Computed values

| Compound | Symmetry | System | Theory | Remark | Result |
|---|---|---|---|---|---|
| chalcopyrite copper indium diselenide | I4̄2d | S(Se) center, substituted fraction x = 1/16 | r2SCAN | - | energy of substitution -0.17 eV |
| Pd3InSn2 | C2/m | Ga substituting for In, 1 in 6 | r2SCAN | - | energy of substitution 0.08 eV |
| Ca3 N1 Tl1 | Pm3̄m | Pb(Ca) center, substituted fraction x = 1/24 | r2SCAN | - | a-axis length 4.914 Å; mean dopant–neighbour distance over the 2 closest atoms 2.669 Å; change in average atomic volume -0.161 % |
| D019 Ni₃In | - | Pt(Ni) center, substituted fraction x = 1/18 | PBEsol+DMFT | - | long-time d-shell moment in the paramagnet (maximum over sites) 0.202 Bohr magnetons; maximum short-time (τ = 0) d-shell moment 1.010 Bohr magnetons |
| Br4 Cl2 Ir1 Li2 | P1̄ | - | LDA | doubtful: it includes the strain energy of another functional's geometry | alloy formation enthalpy from the R3̄ parent compounds Li₂IrCl₆ and Li₂IrBr₆ -1.544 meV/atom |
| In1 Ni1 Ru1 Zr1(110) slab | F4̄3m | 9.0-Å-thick slab | HSE12s | - | calculated energy gap 0.00 eV |
| famatinite Cu₃SbS₄ | - | Bi(Sb) center, substituted fraction x = 1/4 | HSE03 | - | electronic density of states near the Fermi level (within about 0.4 eV) 0.134 states/eV per atom |
| CaPdNiAl5 | Imm2 | - | PBEsol | - | electronic density of states near the Fermi level (within about 0.4 eV) 0.351 states/eV per atom |
| Li1 Na1 Te2 Zn1 | P3m1 | - | PBEsol | - | Debye temperature from elastic constants 201.1 K |
| Hf1 Ni2 Si1(001) slab | Pmma | 12.1-Å-thick slab | PBEsol | - | electron work function 4.10 eV |
| S4 Te2 Zr3 | P3m1 | - | rVV10 | - | electronic density of states near the Fermi level (within about 0.4 eV) 0.301 states/eV per atom |
| P7 Ru12 Sc2 | P6̄ | - | v2-sregTM | - | electronic density of states near the Fermi level (within about 0.4 eV) 0.520 states/eV per atom |